Simulation summary

Q: What does r²SCAN give for CaGe2Bi2 in P-1?
A: The formation energy from the elements is -0.16 eV/atom.

Task: estimate the r²SCAN result for BaFe4O7 in P63/m.
Answer: maximum atomic magnetic moment μ_max 3.80 μB, saturation magnetic polarisation Js 0.00 T and energy of the lowest non-ferromagnetic order relative to the ferromagnetic state -411.3 meV per magnetic atom